Simulation summary

When one Ne atom in Zr2Al2O7 in non-crystalline form is calculated with r²SCAN+rVV10 (remark: not checked against measurements; a learned potential made the glass), the binding energy at the deepest site in the host (free gas as zero, negative if bound, median across 5 cells) is 0.27 eV and the solution energy E_sol including ZPE at the lowest-energy site (vs. the free gas, negative = bound, median of 5 cells) is 0.31 eV.